First-principles data

With scalar-relativistic r2SCAN, we obtain for the S + Hg system (two neutral atoms in free space) (lowest state found, repulsive part of V(R), classical collision of moving Hg with stationary S, lab-frame projectile energy) (remark: not checked against measurements) a nuclear contribution to the stopping cross section at 726 eV of 725 eV Å², a nuclear contribution to the stopping cross section at 2177 eV of 1370 eV Å², a nuclear contribution to the stopping cross section at 7257 eV of 2490 eV Å² and a nuclear contribution to the stopping cross section at 21770 eV of 3790 eV Å².